EAM (force field) gives Ni$_{5}$Al [#123] (remark: doubtful: it relaxed to a cell whose proportions differ from the given one's by over 8%) a volume of 11.9 Å³ per atom.
rev-vdW-DF2 gives MnS$_{2}$ (manganese disulfide) [#164] ((0001) in-plane biaxial strain of +1.2%) a strain normal to the (0001) plane of -1.087 %.